First-principles data

## indium in Fmmm
r2SCAN results
hyperbolic bandwidth: 0.00 eV
average interband ε₂ between 800 and 2500 nm: 45

## MgRh2Ir in Cmmm
r2SCAN results
hyperbolic bandwidth: 0.00 eV
average interband ε₂ between 800 and 2500 nm: 64

## Sr2Au2Ga in C2/c
r2SCAN results
hyperbolic bandwidth: 0.00 eV
average interband ε₂ between 800 and 2500 nm: 41

## Sr2Ag2Zn3 in C2/m
r2SCAN results
hyperbolic bandwidth: 0.00 eV
average interband ε₂ between 800 and 2500 nm: 35